Calculated properties

[HSE06-D3(BJ)//r²SCAN+rVV10] HfF4(100) slab with one more HfF4 unit, reaction HfBr2* + F* + SiBr4(g) → HfBr3* + SiFBr3(g) at the added Hf atom (originally bonded to 6 F), A = 1.52 nm² per surface cell (remark: not checked against measurements): ΔE_rxn for the ligand-uptake step = -0.25 eV
[RPBE//r²SCAN+rVV10] GaF3(01-12) slab with one more GaF3 unit, reaction Ga* + F* + Al(CH3)3(g) → Ga(CH3)* + AlF(CH3)2(g) at the added Ga atom (originally bonded to 6 F), A = 2.01 nm² per surface cell (remark: not checked against measurements): ΔE_rxn for the ligand-uptake step = -1.69 eV
[ωB97M-V//r²SCAN+rVV10] (100) surface of β-ZrF4, reaction Zr(NH3)* + NH3(g) → Zr(NH3)2* at a top Zr atom (originally bonded to 6 F), A = 1.54 nm² per surface cell (remark: not checked against measurements): ΔE_rxn for the ligand-uptake step = -1.13 eV
[ωB97M-V//r²SCAN+rVV10] α-AlF3(01-12), 5c site, reaction Al(acac)2* + F* + Sn(acac)2(g) → Al(acac)3* + SnF(acac)(g) at a top Al atom (originally bonded to 5 F), A = 1.92 nm² per surface cell (remark: not checked against measurements; a state may be metastable): ΔE_rxn for the ligand-uptake step = 1.23 eV
[r²SCAN+rVV10] F-covered monoclinic HfO2(-111), 18.3 F atoms/nm², reaction HfCl2* + F* + HCl(g) → HfCl3* + HF(g) at a top Hf atom (originally bonded to already come out onto the surface, 6.3 Å from its site, and has 6 F), after surface restructuring, in a cell of 1.31 nm² (remark: not checked against measurements; the surface has many rebuilt forms, and lower ones may exist; the surface is metastable, as it has a lower form): ΔE_rxn for the ligand-uptake step = 0.26 eV
[rev-vdW-DF2//r²SCAN+rVV10] ZnF2(110) slab with one more ZnF2 unit, reaction Zn* + F* + SiCl4(g) → ZnCl* + SiFCl3(g) at the added Zn atom (originally bonded to 5 F), A = 1.65 nm² per surface cell (remark: not checked against measurements): ΔE_rxn for the ligand-uptake step = -0.91 eV
[rev-vdW-DF2//r²SCAN+rVV10] exposed (100) plane of delta-phase ZnCl2, reaction Zn(OCH3)* + Cl* + CH3OH(g) → Zn(OCH3)2* + HCl(g) at a top Zn atom (originally bonded to 4 Cl), A = 1.82 nm² per surface cell (remark: not checked against measurements): ΔE_rxn for the ligand-uptake step = 0.54 eV
[ωB97M-V//r²SCAN+rVV10] bare alpha-Al2O3(0001), reaction Al* + H(Me2amd)(g) → Al(Me2amd)* + H* (on O) (Me2amd = N,N'-dimethylacetamidinate) at a top Al atom (originally bonded to 3 O), A = 1.37 nm² per surface cell (remark: not checked against measurements; a state may be metastable): ΔE_rxn for the ligand-uptake step = -2.44 eV
[HSE06-D3(BJ)//r²SCAN+rVV10] InF3 (01-12) surface, reaction In(OCH3)2* + F* + CH3OH(g) → In(OCH3)3* + HF(g) at a top In atom (originally bonded to 6 F), A = 1.17 nm² per surface cell (remark: not checked against measurements): ΔE_rxn for the ligand-uptake step = 0.29 eV
[r²SCAN+rVV10] YF3 (010) surface, reaction Y* + F* + Hhfac(g) → Y(hfac)* + HF(g) at a top Y atom (originally bonded to 8 F), A = 1.66 nm² per surface cell (remark: not checked against measurements): ΔE_rxn for the ligand-uptake step = -0.30 eV
[ωB97M-V//r²SCAN+rVV10] Cl-terminated m-HfO2(-111) (9.2 Cl nm⁻²), reaction Hf* + Cl* + HBr(g) → HfBr* + HCl(g) at a top Hf atom (originally bonded to 4 O and 3 Cl), A = 1.31 nm² per surface cell (remark: not checked against measurements; includes the strain of a crowded layer; may include a rearrangement of the surface): ΔE_rxn for the ligand-uptake step = 0.02 eV
[HSE06-D3(BJ)//r²SCAN+rVV10] bare (110) surface of rutile TiO2, reaction Ti* + HCOOH(g) → Ti(HCOO)* + H* (on O) at a top Ti atom (originally bonded to 5 O), A = 1.15 nm² per surface cell (remark: not checked against measurements; sensitive to the slab's thickness): ΔE_rxn for the ligand-uptake step = -2.14 eV
[ωB97M-V//r²SCAN+rVV10] fluorinated β-Ga2O3(010), with 11.6 F per nm², reaction Ga(acac)2* + F* + Hacac(g) → Ga(acac)3* + HF(g) at a top Ga atom (originally bonded to 3 F and 2 O), 1.37 nm² cell (remark: not checked against measurements; a state may be metastable; crowded by its periodic images; the surface is metastable, as it has a lower form): ΔE_rxn for the ligand-uptake step = 0.32 eV
[rev-vdW-DF2//r²SCAN+rVV10] (111) surface of β-PbF2, reaction Pb* + F* + CH3OH(g) → Pb(OCH3)* + HF(g) at a top Pb atom (originally bonded to 7 F), A = 1.35 nm² per surface cell (remark: not checked against measurements): ΔE_rxn for the ligand-uptake step = 1.09 eV
[r²SCAN+rVV10] fluorinated wurtzite ZnO (10-10) surface with an F coverage of 11.9 nm⁻², reaction Zn* + F* + Hacnac(g) → Zn(acnac)* + HF(g) (acnac = 4-iminopent-2-en-2-olate) at a top Zn atom (originally bonded to 4 F and 1 O), A = 1.34 nm² per surface cell (remark: not checked against measurements; the surface is metastable, as it has a lower form): ΔE_rxn for the ligand-uptake step = -0.64 eV
[RPBE//r²SCAN+rVV10] CuCl2(001), reaction Cu(OCH3)* + Cl* + CH3OH(g) → Cu(OCH3)2* + HCl(g) at a top Cu atom (originally bonded to 4 Cl), 1.67 nm² cell (remark: not checked against measurements; a lower magnetic state may exist; a state may be metastable; its electronic state is in doubt): ΔE_rxn for the ligand-uptake step = 0.44 eV
[ωB97M-V//r²SCAN+rVV10] amorphous AlOF, reaction Al(hfac)2* + F* + Hhfac(g) → Al(hfac)3* + HF(g) at a top Al atom (originally bonded to 4 F and 2 O), in a rebuilt form of the surface, 1.39 nm² cell (remark: not checked against measurements; a state may be metastable; crowded by its periodic images; one site of one small amorphous model): ΔE_rxn for the ligand-uptake step = 1.04 eV
[HSE06-D3(BJ)//r²SCAN+rVV10] β-ZrF4(-111), reaction Zr* + F* + Si(CH3)3(OCH3)(g) → Zr(OCH3)* + SiF(CH3)3(g) at a top Zr atom (originally bonded to 6 F), 1.80 nm² cell (remark: not checked against measurements): ΔE_rxn for the ligand-uptake step = -0.46 eV
[rev-vdW-DF2//r²SCAN+rVV10] pristine Cr2O3(01-12) surface, reaction Cr* + CH3SH(g) → Cr(SCH3)* + H* (on O) at a top Cr atom (originally bonded to 5 O), A = 1.32 nm² per surface cell (remark: not checked against measurements): ΔE_rxn for the ligand-uptake step = -1.30 eV
[rev-vdW-DF2//r²SCAN+rVV10] MgF2 (110) surface, reaction Mg* + F* + SiI4(g) → MgI* + SiFI3(g) at a top Mg atom (originally bonded to 5 F), A = 1.58 nm² per surface cell (remark: not checked against measurements): ΔE_rxn for the ligand-uptake step = 0.14 eV
[RPBE//r²SCAN+rVV10] GaN(0001), with three F for every four top Ga atoms, reaction GaCl* + F* + SiCl4(g) → GaCl2* + SiFCl3(g) at a top Ga atom (originally bonded to 3 N and 3 F), A = 1.40 nm² per surface cell (remark: not checked against measurements; the polar slab has an unscreened field): ΔE_rxn for the ligand-uptake step = -0.65 eV
[rev-vdW-DF2//r²SCAN+rVV10] bare NiO(100), reaction Ni(hfac)* + Hhfac(g) → Ni(hfac)2* + H* (on O) at a top Ni atom (originally bonded to 5 O), 1.38 nm² cell (remark: not checked against measurements; crowded by its periodic images): ΔE_rxn for the ligand-uptake step = -1.43 eV
[rev-vdW-DF2//r²SCAN+rVV10] fluorine-terminated bixbyite-type In2O3(111) with a F surface density of 3.4 nm⁻², reaction In* + F* + CH4(g) → In(CH3)* + HF(g) at a top In atom (originally bonded to 3 O and 3 F), A = 1.78 nm² per surface cell (remark: not checked against measurements; a state may be metastable): ΔE_rxn for the ligand-uptake step = 1.90 eV
[RPBE//r²SCAN+rVV10] LaF3 (0001) surface, reaction La(acac)2* + F* + Sn(acac)2(g) → La(acac)3* + SnF(acac)(g) at a top La atom (originally bonded to 9 F), A = 1.33 nm² per surface cell (remark: not checked against measurements; a state may be metastable): ΔE_rxn for the ligand-uptake step = 1.47 eV